Calculated properties

cubic sodium chloride [Fm-3m, No. 225], shear plane (110), shear direction [1-10], remaining stresses zero by RPBE (remark: the same calculation in r2SCAN missed its lab check; in r2SCAN an instability sets in before the peak) → ideal shear strength (first maximum of the true stress) 1.49 GPa